According to SG4, CaMgS2 in Cmcm has a theoretical Eg (direct) of 2.923 eV.
According to HISS, SrAuSbSe3(010) surface in P21/m (4.0-Å-thick slab) (remark: doubtful) has a theoretical Eg (direct) of 0.203 eV.
According to HISS, the (11-20) surface of Mg2SeTe in R-3m (8.0 Å film) has a theoretical Eg (direct) of 2.272 eV.
At the r2SCAN level, SrCuBiSe3(010) surface in P21/m (8.2-Å-thick slab) shows a theoretical Eg (direct) of 1.284 eV.
At the TASK level, Sr2CrN3 in P-1 shows a theoretical Eg (direct) of 1.232 eV.
At the PBEsol level, CsRbPdSe2(010) surface in Imm2 (11.4-Å-thick slab) shows a theoretical Eg (direct) of 0.647 eV.
At the rev-vdW-DF2 level, K2CuNbSe4 in Fddd shows a theoretical Eg (direct) of 1.812 eV.
At the HISS level, the (010) surface of MgZn4Se4Te in Cm (6.1 Å film) shows a theoretical Eg (direct) of 3.338 eV.
At the PBEsol level, the (010) surface of ZnSnAsSb in Cc (12.9 Å film) shows a theoretical Eg (direct) of 0.510 eV.
According to HSE06, Fr3IrF6(110) surface in Fm-3m (10.2-Å-thick slab) has a theoretical Eg (direct) of 2.835 eV.
According to rVV10, Sn4GeS5Se5 in Cm has a theoretical Eg (direct) of 0.505 eV.
According to HSE12s, a nanosheet of Ge3As2P in C2/m (1-layer-thick film) has a theoretical Eg (direct) of 2.392 eV and an orientationally averaged effective hole mass (harmonic average) of 1.188 m0.
According to HSE06+D3(BJ), a nanosheet of ScTaO4 in P2/m (2L) has a theoretical Eg (direct) of 5.123 eV.
At the PBEsol level, CaHgBr2 in R-3m shows a theoretical Eg (direct) of 3.387 eV.
According to HSE12s, KCuTe(11-20) surface in P63/mmc (8.8-Å-thick slab) has a theoretical Eg (direct) of 2.569 eV.
According to vdW-DF3-opt2, the (010) surface of Ca5ZnO6 in C2/m (14.9 Å film) has a theoretical Eg (direct) of 1.778 eV.